Q: What does r2SCAN give for LaYNi2Al4 (Amm2)?
A: The real part of the dielectric function at 633 nm is -0.39 and the imaginary part of the relative permittivity at 633 nm is 22.

Q: What does r2SCAN give for Ca3CuAl3Sn2 (P-62m)?
A: The real part of the dielectric function at 633 nm is -1.9 and the imaginary part of the relative permittivity at 633 nm is 24.

Q: What does r2SCAN give for Ti3Fe2Be (P4/mmm)?
A: The real part of the dielectric function at 633 nm is 12 and the imaginary part of the relative permittivity at 633 nm is 36.

Q: What does r2SCAN give for BaYAu2 (P4/mmm)?
A: The real part of the dielectric function at 633 nm is -1.8 and the imaginary part of the relative permittivity at 633 nm is 6.3.

Task: estimate the r2SCAN result for LaNi4P2 (P4_2/mnm).
Answer: real part of the dielectric function at 633 nm -0.15 and imaginary part of the relative permittivity at 633 nm 18

Q: What does r2SCAN give for Ta6NiAl2 (P-62m)?
A: The real part of the dielectric function at 633 nm is 5.5 and the imaginary part of the relative permittivity at 633 nm is 26.

Q: What does r2SCAN give for Y2Mg2Cu15 (R-3m)?
A: The real part of the dielectric function at 633 nm is -10 and the imaginary part of the relative permittivity at 633 nm is 9.9.

Q: What does r2SCAN give for Ti2TaPb (P4/mmm)?
A: The real part of the dielectric function at 633 nm is 6.4 and the imaginary part of the relative permittivity at 633 nm is 19.

Q: What does r2SCAN give for SrMg3Ga2 (C2/m)?
A: The real part of the dielectric function at 633 nm is -3.7 and the imaginary part of the relative permittivity at 633 nm is 23.

Q: What does r2SCAN give for Mg3Pt12Bi (P4/mmm)?
A: The real part of the dielectric function at 633 nm is -5.3 and the imaginary part of the relative permittivity at 633 nm is 32.

Q: What does r2SCAN give for Sr3Mg2Ag7 (R-3m)?
A: The real part of the dielectric function at 633 nm is -14 and the imaginary part of the relative permittivity at 633 nm is 6.6.

Q: What does r2SCAN give for Y7Mg (Fm-3m)?
A: The real part of the dielectric function at 633 nm is -8.7 and the imaginary part of the relative permittivity at 633 nm is 14.

Q: What does r2SCAN give for MgAu6 (P4/mmm)?
A: The real part of the dielectric function at 633 nm is -15 and the imaginary part of the relative permittivity at 633 nm is 10.

Task: estimate the r2SCAN result for SrRhSi3 (I4mm).
Answer: real part of the dielectric function at 633 nm -10 and imaginary part of the relative permittivity at 633 nm 12

Q: What does r2SCAN give for Ta3Nb4 (I4/mmm)?
A: The real part of the dielectric function at 633 nm is -2.3 and the imaginary part of the relative permittivity at 633 nm is 11.

Task: estimate the r2SCAN result for Y2RuAl (P4/mmm).
Answer: real part of the dielectric function at 633 nm 1.3 and imaginary part of the relative permittivity at 633 nm 21

Q: What does r2SCAN give for SmRuAsO (P4/nmm)?
A: The real part of the dielectric function at 633 nm is 16 and the imaginary part of the relative permittivity at 633 nm is 14.

Q: What does r2SCAN give for MgHfAu2 (P4/mmm)?
A: The real part of the dielectric function at 633 nm is -7.4 and the imaginary part of the relative permittivity at 633 nm is 11.

Task: estimate the r2SCAN result for Y4CoRh3 (P4/mmm).
Answer: real part of the dielectric function at 633 nm -3.3 and imaginary part of the relative permittivity at 633 nm 12

Task: estimate the r2SCAN result for LaMgNiAl (Amm2).
Answer: real part of the dielectric function at 633 nm -0.31 and imaginary part of the relative permittivity at 633 nm 25

Task: estimate the r2SCAN result for TaPtGe (Pnma).
Answer: real part of the dielectric function at 633 nm 5.9 and imaginary part of the relative permittivity at 633 nm 18

Q: What does r2SCAN give for Y2Ru5Al9 (I4/mmm)?
A: The real part of the dielectric function at 633 nm is 7.9 and the imaginary part of the relative permittivity at 633 nm is 22.

Q: What does r2SCAN give for CrMn2Ni (P4/mmm)?
A: The real part of the dielectric function at 633 nm is 4.9 and the imaginary part of the relative permittivity at 633 nm is 16.

Task: estimate the r²SCAN+rVV10 result for Ba3Ag4As4 (Immm).
Answer: real part of the dielectric function at 633 nm 15 and imaginary part of the relative permittivity at 633 nm 7.2